First-principles data

4H-SiC (P6_3mc), W_Si center, 4H polytype, charge -1, spin 3/2, on the hexagonal site of Si, about C3v symmetry, nucleus: C with 4 Si at 1.88 to 1.91 Å, 4.74 Å from the atom with the most spin, mean of 3 alike | HSE | isotropic ¹³C hyperfine coupling constant 11.5 MHz | anisotropic ¹³C HFC A_aniso (A∥ = A_iso + 2A_aniso) 0.58 MHz | net unpaired spin inside the atomic Voronoi polyhedron 0.021 electrons | s-orbital spin population in the atom's PAW sphere 0.005 electrons | p contribution to the site's PAW-sphere spin magnetisation 0.008 electrons